First-principles data

Am5CmN6 in No. 12; hybrid DFT (HSE06); calculated electronic band gap: 0.0 eV
C2H8I3NSn in No. 33; hybrid DFT (HSE06); calculated electronic band gap: 3.2 eV
Ba6Ga5O in No. 167; DFT (r2SCAN); calculated electronic band gap: 0.0 eV
KTi(SO4)2·H2O in No. 11; hybrid DFT (HSE06); calculated electronic band gap: 3.2 eV
C8H16Cl2N4O2 in P21; hybrid DFT (HSE06); calculated electronic band gap: 4.8 eV
IrPd5 in No. 65; DFT (r2SCAN); calculated electronic band gap: 0.0 eV
La3Rh9B2As in P-3m1; DFT (r2SCAN); calculated electronic band gap: 0.0 eV
BaPr2MnS5 in No. 140; hybrid DFT (HSE06) (remark: 4f levels left out); calculated electronic band gap: 2.1 eV
AuScS2 in P2/c; hybrid DFT (HSE06); calculated electronic band gap: 1.9 eV
Cu3MnO6 in No. 14; r²SCAN+U; calculated electronic band gap: 0.0 eV
(NH4)4P4S8·2H2O in Pbam; hybrid DFT (HSE06); calculated electronic band gap: 3.6 eV
MgCdNp2O8 in No. 65; DFT (r2SCAN); calculated electronic band gap: 1.4 eV